DFT results

| Formula | Symmetry | Case | Theory | Remark | Result |
|---|---|---|---|---|---|
| AgIn3P2Te2 | P-4m2 | interstitial Al | r2SCAN+rVV10 | with one In atom pushed out of its site, may include the filling of a band | voltage for one added Al atom -0.48 V |
| Hf2ZrNi4Si4 | Immm, #71 | interstitial aluminum | r2SCAN | - | voltage for one added Al atom -1.06 V; volume that one added Al atom takes up 20.0 Å³; change of the cell's net moment with one Al atom added 0.00 μB |
| La2Ir2Si | C2/c, #15 | interstitial aluminum | r2SCAN | with one Ir atom pushed out of its site | voltage for one added Al atom -0.30 V; volume that one added Al atom takes up 21.0 Å³ |
| Ti5Ge4 | Pnma | interstitial Al | r2SCAN | - | voltage for one added Al atom -1.03 V; volume that one added Al atom takes up 23.9 Å³; change of the cell's net moment with one Al atom added 0.00 μB |
| NiCu15 | P-6m2, #187 | interstitial aluminum | r2SCAN | with one Cu atom pushed out of its site | voltage for one added Al atom -0.77 V; volume that one added Al atom takes up 24.3 Å³ |
| zinc orthosilicate | Pbca, #61 | interstitial aluminum | r2SCAN | with one Zn atom pushed out of its site, may include the filling of a band | voltage for one added Al atom -0.41 V |
| BaMg6Ge2 | P4/mmm, #123 | interstitial aluminum | r2SCAN | - | voltage for one added Al atom -0.67 V; volume that one added Al atom takes up 28.1 Å³; change of the cell's net moment with one Al atom added 0.00 μB |